Computed values

SnRb2O2 (space group No. 19), 300 K by DFT (r2SCAN) -> lattice thermal conductivity within one 100 nm grain (a) 0.77 W/(m K), lattice thermal conductivity within one 100 nm grain (b) 0.75 W/(m K), lattice thermal conductivity within one 100 nm grain (c) 0.48 W/(m K)
Al3AgAs2Te2 (space group No. 115), 600 K by r2SCAN+rVV10 -> lattice thermal conductivity within one 100 nm grain (a) 1.5 W/(m K), lattice thermal conductivity within one 100 nm grain (b) 1.5 W/(m K), lattice thermal conductivity within one 100 nm grain (c) 0.42 W/(m K)
NiMnTeO6 (space group P42nm), at 600 K by r2SCAN+U -> lattice thermal conductivity within one 100 nm grain (a) 7.7 W/(m K), lattice thermal conductivity within one 100 nm grain (b) 7.7 W/(m K), lattice thermal conductivity within one 100 nm grain (c) 8.3 W/(m K)
FeLa6Ge2S14 (space group No. 143), 300 K by DFT (r2SCAN) -> lattice thermal conductivity within one 100 nm grain (a) 0.57 W/(m K), lattice thermal conductivity within one 100 nm grain (b) 0.57 W/(m K), lattice thermal conductivity within one 100 nm grain (c) 0.75 W/(m K)
In2AlMoO6 (space group R3), at 600 K by r2SCAN+U -> lattice thermal conductivity within one 100 nm grain (a) 3.7 W/(m K), lattice thermal conductivity within one 100 nm grain (b) 3.7 W/(m K), lattice thermal conductivity within one 100 nm grain (c) 3.4 W/(m K)
BaB2S4 (space group Cc), at 600 K by DFT (r2SCAN) -> lattice thermal conductivity within one 100 nm grain (a) 0.60 W/(m K), lattice thermal conductivity within one 100 nm grain (b) 0.46 W/(m K), lattice thermal conductivity within one 100 nm grain (c) 1.3 W/(m K)
RbPbIO6 (space group P6322), at 600 K by DFT (r2SCAN) -> lattice thermal conductivity within one 100 nm grain (a) 1.4 W/(m K), lattice thermal conductivity within one 100 nm grain (b) 1.4 W/(m K), lattice thermal conductivity within one 100 nm grain (c) 0.44 W/(m K)
ScWN3 (space group P21/m), at 600 K by DFT (r2SCAN) -> lattice thermal conductivity within one 100 nm grain (a) 3.6 W/(m K), lattice thermal conductivity within one 100 nm grain (b) 7.2 W/(m K), lattice thermal conductivity within one 100 nm grain (c) 2.3 W/(m K)
Ca2PF (space group No. 59), 600 K by DFT (r2SCAN) -> lattice thermal conductivity within one 100 nm grain (a) 2.8 W/(m K), lattice thermal conductivity within one 100 nm grain (b) 3.2 W/(m K), lattice thermal conductivity within one 100 nm grain (c) 2.2 W/(m K)
SbTeI (space group No. 12), 600 K by r2SCAN+rVV10 -> lattice thermal conductivity within one 100 nm grain (a) 0.21 W/(m K), lattice thermal conductivity within one 100 nm grain (b) 1.0 W/(m K), lattice thermal conductivity within one 100 nm grain (c) 0.26 W/(m K)
Mg2ZnTeO6 (space group R3), at 300 K by DFT (r2SCAN) -> lattice thermal conductivity within one 100 nm grain (a) 4.3 W/(m K), lattice thermal conductivity within one 100 nm grain (b) 4.3 W/(m K), lattice thermal conductivity within one 100 nm grain (c) 4.0 W/(m K)
beta-MgSO4, 300 K by DFT (r2SCAN) -> lattice thermal conductivity within one 100 nm grain (a) 3.5 W/(m K), lattice thermal conductivity within one 100 nm grain (b) 4.6 W/(m K), lattice thermal conductivity within one 100 nm grain (c) 4.1 W/(m K)
Ga2GeS (space group No. 122), 300 K by DFT (r2SCAN) -> lattice thermal conductivity within one 100 nm grain (a) 4.7 W/(m K), lattice thermal conductivity within one 100 nm grain (b) 4.7 W/(m K), lattice thermal conductivity within one 100 nm grain (c) 4.5 W/(m K)
Al4GaP5 (space group No. 44), 300 K by DFT (r2SCAN) -> lattice thermal conductivity within one 100 nm grain (a) 23 W/(m K), lattice thermal conductivity within one 100 nm grain (b) 9.8 W/(m K), lattice thermal conductivity within one 100 nm grain (c) 14 W/(m K)
HfMnMg2O6 (space group No. 146), 600 K by r2SCAN+U -> lattice thermal conductivity within one 100 nm grain (a) 3.2 W/(m K), lattice thermal conductivity within one 100 nm grain (b) 3.2 W/(m K), lattice thermal conductivity within one 100 nm grain (c) 3.1 W/(m K)
AuCuY2O4 (space group No. 187), 600 K by DFT (r2SCAN) -> lattice thermal conductivity within one 100 nm grain (a) 3.5 W/(m K), lattice thermal conductivity within one 100 nm grain (b) 3.5 W/(m K), lattice thermal conductivity within one 100 nm grain (c) 3.1 W/(m K)
LaAsO3 (space group No. 14), 300 K by DFT (r2SCAN) -> lattice thermal conductivity within one 100 nm grain (a) 1.8 W/(m K), lattice thermal conductivity within one 100 nm grain (b) 2.9 W/(m K), lattice thermal conductivity within one 100 nm grain (c) 2.9 W/(m K)
Tl4Ce3YS8 (space group R-3m), at 300 K by r2SCAN+rVV10 -> lattice thermal conductivity within one 100 nm grain (a) 1.3 W/(m K), lattice thermal conductivity within one 100 nm grain (b) 1.3 W/(m K), lattice thermal conductivity within one 100 nm grain (c) 0.76 W/(m K)
Ce2AuP2O (space group P-1), at 600 K by DFT (r2SCAN) -> lattice thermal conductivity within one 100 nm grain (a) 1.7 W/(m K), lattice thermal conductivity within one 100 nm grain (b) 0.94 W/(m K), lattice thermal conductivity within one 100 nm grain (c) 0.79 W/(m K)
VSe (space group No. 194), 600 K by DFT (r2SCAN) -> lattice thermal conductivity within one 100 nm grain (a) 5.6 W/(m K), lattice thermal conductivity within one 100 nm grain (b) 5.6 W/(m K), lattice thermal conductivity within one 100 nm grain (c) 9.4 W/(m K)
Ba2SeF2 (space group No. 139), 600 K by r2SCAN+rVV10 -> lattice thermal conductivity within one 100 nm grain (a) 1.9 W/(m K), lattice thermal conductivity within one 100 nm grain (b) 1.9 W/(m K), lattice thermal conductivity within one 100 nm grain (c) 0.91 W/(m K)
Ti3SeCl7 (space group No. 143), 300 K by r2SCAN+U+rVV10 -> lattice thermal conductivity within one 100 nm grain (a) 3.0 W/(m K), lattice thermal conductivity within one 100 nm grain (b) 3.0 W/(m K), lattice thermal conductivity within one 100 nm grain (c) 0.71 W/(m K)
alpha-AgF2 (space group Pbca), at 300 K by DFT (r2SCAN) -> lattice thermal conductivity within one 100 nm grain (a) 3.3 W/(m K), lattice thermal conductivity within one 100 nm grain (b) 4.0 W/(m K), lattice thermal conductivity within one 100 nm grain (c) 1.1 W/(m K)
Sr2BN2Cl (space group No. 62), 300 K by DFT (r2SCAN) -> lattice thermal conductivity within one 100 nm grain (a) 1.4 W/(m K), lattice thermal conductivity within one 100 nm grain (b) 2.8 W/(m K), lattice thermal conductivity within one 100 nm grain (c) 1.1 W/(m K)
Ni2SrF8 (space group No. 5), 600 K by r2SCAN+U -> lattice thermal conductivity within one 100 nm grain (a) 0.97 W/(m K), lattice thermal conductivity within one 100 nm grain (b) 1.2 W/(m K), lattice thermal conductivity within one 100 nm grain (c) 1.5 W/(m K)
Ba3Si6O12N2 (space group P-3), at 300 K by DFT (r2SCAN) -> lattice thermal conductivity within one 100 nm grain (a) 2.9 W/(m K), lattice thermal conductivity within one 100 nm grain (b) 2.9 W/(m K), lattice thermal conductivity within one 100 nm grain (c) 1.4 W/(m K)
MgAs2 (space group No. 98), 600 K by DFT (r2SCAN) -> lattice thermal conductivity within one 100 nm grain (a) 1.9 W/(m K), lattice thermal conductivity within one 100 nm grain (b) 1.9 W/(m K), lattice thermal conductivity within one 100 nm grain (c) 3.2 W/(m K)
VY3O6 (space group No. 148), 300 K by r2SCAN+U -> lattice thermal conductivity within one 100 nm grain (a) 3.6 W/(m K), lattice thermal conductivity within one 100 nm grain (b) 3.6 W/(m K), lattice thermal conductivity within one 100 nm grain (c) 3.2 W/(m K)
LaMg2TaN4 (space group Pmn21), at 600 K by DFT (r2SCAN) -> lattice thermal conductivity within one 100 nm grain (a) 4.0 W/(m K), lattice thermal conductivity within one 100 nm grain (b) 1.8 W/(m K), lattice thermal conductivity within one 100 nm grain (c) 2.7 W/(m K)
CuGaBrCl3 (space group P1), at 300 K by r2SCAN+rVV10 -> lattice thermal conductivity within one 100 nm grain (a) 0.52 W/(m K), lattice thermal conductivity within one 100 nm grain (b) 0.52 W/(m K), lattice thermal conductivity within one 100 nm grain (c) 0.78 W/(m K)
W2CrTe2Se4 (space group No. 7), 600 K by r2SCAN+rVV10 (remark: metallic, and in good metals electrons carry most of the heat; the lattice part leaves out scattering by electrons, so may be too high) -> lattice thermal conductivity within one 100 nm grain (a) 0.35 W/(m K), lattice thermal conductivity within one 100 nm grain (b) 9.7 W/(m K), lattice thermal conductivity within one 100 nm grain (c) 9.7 W/(m K)
Ga4CdSb4S (space group No. 160), 600 K by r2SCAN+rVV10 -> lattice thermal conductivity within one 100 nm grain (a) 3.6 W/(m K), lattice thermal conductivity within one 100 nm grain (b) 3.6 W/(m K), lattice thermal conductivity within one 100 nm grain (c) 1.9 W/(m K)